Simulation summary

## otherwise bare Si(001)-2×1 with a single-atomic-layer Ge termination, reaction PH* → P* + H* (decomposition of an adsorbed fragment; the group's H moves to a surface Ge atom that is two bonds from its site) bridging the two atoms of one dimer (Ge and Ge), 2.36 nm² cell
transition-state theory on r2SCAN+rVV10 results
remark: this method missed its lab check on barriers
log k (base 10, s⁻¹), 400 °C: 2.9
log k (base 10, s⁻¹), 600 °C: 5.2
log k (base 10, s⁻¹), 800 °C: 6.6
log k (base 10, s⁻¹), 1000 °C: 7.6

## stepped H-covered Si(001)-(2×1) with SB steps of the rebonded type, reaction Si3H8(g) + H* → Si2H5* + SiH4(g) (exchange with a surface group; the molecule's Si atom gives one of its own H atoms to the leaving group, and takes the surface's) at a surface Si atom that is rebonded to a step, 4.73 nm² cell
transition-state theory on r2SCAN+rVV10 results
remark: not checked against measurements
log k (base 10, s⁻¹) referenced to the adsorbed state, T = 800 °C: 4.0
log k (base 10, s⁻¹) referenced to the adsorbed state, T = 1000 °C: 5.3

## amorphous SiO2 with a surface OH concentration of 4.1 per nm², reaction O-H* + O-GaMe2* → (O)2GaMe* + CH4 (later ligand exchange; following O-H* + GaMe3 → O-GaMe2* + CH4; the grafted Ga is bonded to one O and one OH of the surface), 1.45 nm² cell
transition-state theory on RPBE//r2SCAN+rVV10 results
remark: r2SCAN+rVV10 missed its lab check on barriers; one patch of a glass that a learned potential made
log k (base 10, s⁻¹), 100 °C: -2.4
log k (base 10, s⁻¹), 200 °C: 0.8
log k (base 10, s⁻¹), 300 °C: 2.9
log k (base 10, s⁻¹), 400 °C: 4.4